Computed values

4H-silicon carbide in P6_3mc, Zn_i defect, direction-averaged, 4H stacking, uncharged defect by PBEsol (partly with r2SCAN force constants) + T-matrix and Boltzmann transport (remark: the same calculation in r2SCAN missed its lab check; from a small supercell, whose images affect the defect strongly) -> lattice thermal conductivity κL (300 K, 1e17 defects/cm³) 422 W m⁻¹ K⁻¹, lattice thermal conductivity at 300 K for a defect concentration of 1 × 10¹⁸ cm⁻³ 401 W m⁻¹ K⁻¹, lattice thermal conductivity κl (300 K, 1e19 defects/cm³) 307 W m⁻¹ K⁻¹, κL at 300 K with 1 × 10²⁰ defects/cm³ 146 W m⁻¹ K⁻¹
cubic boron arsenide in F-43m, Ti_B defect, q = -1, spin moment 2 μB, Ti relaxed off-site into an interstitial-vacancy-like configuration, defect density 1e20 cm⁻³, without phonon-carrier scattering by HSE06 (partly with r2SCAN force constants) + T-matrix and Boltzmann transport (remark: the same calculation in r2SCAN missed its lab check on dopants that give free carriers; leaves out scattering by the defect's spin or reorientation; from a small supercell, whose images affect the defect strongly) -> 300 K lattice thermal conductivity with phonon MFPs boundary-limited to 20 nm 13.6 W m⁻¹ K⁻¹, 300 K lattice thermal conductivity with phonon MFPs boundary-limited to 100 nm 25.8 W m⁻¹ K⁻¹, 300 K lattice thermal conductivity with phonon MFPs boundary-limited to 1000 nm 42.2 W m⁻¹ K⁻¹
zinc-blende aluminum phosphide in F-43m, Cr_Al defect, +1 charge state with 2 unpaired e⁻, excluding scattering by free carriers by HSE06 (partly with r2SCAN force constants) + T-matrix and Boltzmann transport (remark: the same calculation in r2SCAN missed its lab check on dopants that give free carriers; the defect's scattering is probably a little low; leaves out scattering by the defect's spin or reorientation) -> lattice thermal conductivity κL (300 K, 1e17 defects/cm³) 105 W m⁻¹ K⁻¹, lattice thermal conductivity at 300 K for a defect concentration of 1 × 10¹⁸ cm⁻³ 104 W m⁻¹ K⁻¹, lattice thermal conductivity κl (300 K, 1e19 defects/cm³) 96.8 W m⁻¹ K⁻¹, κL at 300 K with 1 × 10²⁰ defects/cm³ 63.8 W m⁻¹ K⁻¹, lattice part of the thermal conductivity at 300 K with 1 × 10²¹ defects per cm³ 26.0 W m⁻¹ K⁻¹
beta-silicon nitride, H_N defect, Wyckoff 2c N site on the threefold axis, charge state -2, H displaced off the site like an interstitial next to a vacancy, without free-carrier scattering, defect density 1×10^20 cm^-3, averaged over directions by PBEsol (partly with r2SCAN force constants) + T-matrix and Boltzmann transport (remark: the same calculation in r2SCAN missed its lab check on dopants that give free carriers; the defect's scattering is probably a little low; this method makes the pure crystal's conductivity far too high; rough, as an atom is too loosely held to be harmonic) -> κL (300 K, defect IFC perturbation only) 68.7 W m⁻¹ K⁻¹
α-Al2O3 in R-3c, V on Al's site, charge +2, no free-carrier scattering, 1e20 defects/cm³, averaged over directions by PBEsol (partly with r2SCAN force constants) + T-matrix and Boltzmann transport (remark: the same calculation in r2SCAN missed its lab check on dopants that give free carriers) -> LTC at 300 K with the defect modelled solely by its mass difference ΔM 34.4 W m⁻¹ K⁻¹
w-aluminum nitride, Ni_Al defect, defect conc. 1E20/cm3, q = -1, 2 unpaired e⁻, directional avg., excl. free-carrier scattering by HSE06 (partly with r2SCAN force constants) + T-matrix and Boltzmann transport (remark: the same calculation in r2SCAN missed its lab check on dopants that give free carriers; the defect's scattering is probably a little low; leaves out scattering by the defect's spin or reorientation; from a small supercell, whose images affect the defect strongly; the force constants are rough) -> κL (300 K, defect IFC perturbation only) 144 W m⁻¹ K⁻¹
ZnTe in F-43m, H on Te's site, charge +1, H relaxed off the site, like an interstitial beside a vacancy, no free-carrier scattering, 1e20 defects/cm³ by r2SCAN + T-matrix and Boltzmann transport (remark: this method missed its lab check on dopants that give free carriers; the defect's scattering is probably a little low) -> κL (300 K, defect IFC perturbation only) 6.65 W m⁻¹ K⁻¹
rutile germanium dioxide, W_Ge defect, charge state +1, 1 unpaired electron, free-carrier scattering neglected, defect concentration 1×10²⁰ cm⁻³, directionally averaged by HSE06 (partly with r2SCAN force constants) + T-matrix and Boltzmann transport (remark: the same calculation in r2SCAN missed its lab check on dopants that give free carriers; the defect's scattering is probably a little low; leaves out scattering by the defect's spin or reorientation) -> 300 K lattice thermal conductivity with phonon MFPs boundary-limited to 20 nm 13.4 W m⁻¹ K⁻¹, 300 K lattice thermal conductivity with phonon MFPs boundary-limited to 100 nm 22.0 W m⁻¹ K⁻¹, 300 K lattice thermal conductivity with phonon MFPs boundary-limited to 1000 nm 32.0 W m⁻¹ K⁻¹
zinc-blende boron nitride, Fe_B defect, -2 charge state with 3 unpaired e⁻, excluding scattering by free carriers by HSE06 (partly with r2SCAN force constants) + T-matrix and Boltzmann transport (remark: the same calculation in r2SCAN missed its lab check on dopants that give free carriers; the defect's scattering is probably a little low; leaves out scattering by the defect's spin or reorientation; from a small supercell, whose images affect the defect strongly) -> lattice thermal conductivity κL (300 K, 1e17 defects/cm³) 901 W m⁻¹ K⁻¹, lattice thermal conductivity at 300 K for a defect concentration of 1 × 10¹⁸ cm⁻³ 867 W m⁻¹ K⁻¹, lattice thermal conductivity κl (300 K, 1e19 defects/cm³) 704 W m⁻¹ K⁻¹, κL at 300 K with 1 × 10²⁰ defects/cm³ 346 W m⁻¹ K⁻¹, lattice part of the thermal conductivity at 300 K with 1 × 10²¹ defects per cm³ 111 W m⁻¹ K⁻¹
zinc-blende Ge0.5Si0.5, C_i defect, ordered approximant, q = +1 defect with 1 unpaired e⁻, 1E20 defects/cc, free-carrier scattering not included by HSE06 (partly with r2SCAN force constants) + T-matrix and Boltzmann transport (remark: the same calculation in r2SCAN missed its lab check on dopants that give free carriers; leaves out scattering by the defect's spin or reorientation; from a small supercell, whose images affect the defect strongly; the real, disordered material conducts heat much less well) -> 300 K lattice thermal conductivity with phonon MFPs boundary-limited to 20 nm 7.96 W m⁻¹ K⁻¹, 300 K lattice thermal conductivity with phonon MFPs boundary-limited to 100 nm 15.8 W m⁻¹ K⁻¹, 300 K lattice thermal conductivity with phonon MFPs boundary-limited to 1000 nm 26.4 W m⁻¹ K⁻¹
β-gallium oxide in C2/m, W_Ga defect, octahedral Ga site, charge state +2, 1 unpaired electron, no phonon–free-carrier scattering, 1×10²⁰ cm⁻³, direction-averaged by PBEsol (partly with r2SCAN force constants) + T-matrix and Boltzmann transport (remark: the same calculation in r2SCAN missed its lab check on dopants that give free carriers; the defect's scattering is probably a little low; leaves out scattering by the defect's spin or reorientation) -> 300 K lattice thermal conductivity with phonon MFPs boundary-limited to 20 nm 4.92 W m⁻¹ K⁻¹, 300 K lattice thermal conductivity with phonon MFPs boundary-limited to 100 nm 7.41 W m⁻¹ K⁻¹, 300 K lattice thermal conductivity with phonon MFPs boundary-limited to 1000 nm 10.8 W m⁻¹ K⁻¹
cassiterite (tin dioxide), Cr_Sn defect, defect conc. 1E20/cm³, zero charge, 2 unpaired e⁻, directional avg. by PBEsol (partly with r2SCAN force constants) + T-matrix and Boltzmann transport (remark: the same calculation in r2SCAN missed its lab check; leaves out scattering by the defect's spin or reorientation; sensitive to a small gap between the defect's levels) -> 300 K lattice thermal conductivity with phonon MFPs boundary-limited to 20 nm 9.54 W m⁻¹ K⁻¹, 300 K lattice thermal conductivity with phonon MFPs boundary-limited to 100 nm 17.1 W m⁻¹ K⁻¹, 300 K lattice thermal conductivity with phonon MFPs boundary-limited to 1000 nm 25.9 W m⁻¹ K⁻¹
germanium-I, Nb_Ge defect, 1×10²⁰ cm⁻³ defects in the +1 charge state, Nb displaced on relaxation into an interstitial–vacancy-like pair, without phonon–carrier scattering by r2SCAN + T-matrix and Boltzmann transport (remark: this method missed its lab check on dopants that give free carriers; rough, as its electronic state depends on the k-points) -> 300 K lattice thermal conductivity with phonon MFPs boundary-limited to 20 nm 5.11 W m⁻¹ K⁻¹, 300 K lattice thermal conductivity with phonon MFPs boundary-limited to 100 nm 8.41 W m⁻¹ K⁻¹, 300 K lattice thermal conductivity with phonon MFPs boundary-limited to 1000 nm 14.2 W m⁻¹ K⁻¹
ZnInGaO4 (indium gallium zinc oxide) in R3m, P_In defect, ordered approximant, net defect charge +2 e, 1×10²⁶ defects/m³, e-ph scattering omitted by HSE06 (partly with r2SCAN force constants) + T-matrix and Boltzmann transport (remark: the same calculation in r2SCAN missed its lab check on dopants that give free carriers; the defect's scattering is probably a little low; the real, disordered material conducts heat much less well) -> lattice thermal conductivity along the c axis at 300 K 14.0 W m⁻¹ K⁻¹
sphalerite zinc selenide, P_Se defect, defect charge -1, carrier-phonon scattering not included by r2SCAN + T-matrix and Boltzmann transport (remark: this method missed its lab check on dopants that give free carriers; the defect's scattering is probably a little low) -> lattice thermal conductivity κL (300 K, 1e17 defects/cm³) 18.2 W m⁻¹ K⁻¹, lattice thermal conductivity at 300 K for a defect concentration of 1 × 10¹⁸ cm⁻³ 18.2 W m⁻¹ K⁻¹, lattice thermal conductivity κl (300 K, 1e19 defects/cm³) 17.9 W m⁻¹ K⁻¹, κL at 300 K with 1 × 10²⁰ defects/cm³ 16.1 W m⁻¹ K⁻¹, lattice part of the thermal conductivity at 300 K with 1 × 10²¹ defects per cm³ 10.8 W m⁻¹ K⁻¹
wurtzite ZnO in P63mc, Mn on Zn's site, charge +1, 4 unpaired electrons, no free-carrier scattering, 1e20 defects/cm³, averaged over directions by HSE06 (partly with r2SCAN force constants) + T-matrix and Boltzmann transport (remark: the same calculation in r2SCAN missed its lab check on dopants that give free carriers; the defect's scattering is probably a little low; leaves out scattering by the defect's spin or reorientation; from a small supercell, whose images affect the defect strongly) -> 300 K lattice thermal conductivity with phonon MFPs boundary-limited to 20 nm 9.66 W m⁻¹ K⁻¹, 300 K lattice thermal conductivity with phonon MFPs boundary-limited to 100 nm 17.7 W m⁻¹ K⁻¹, 300 K lattice thermal conductivity with phonon MFPs boundary-limited to 1000 nm 27.9 W m⁻¹ K⁻¹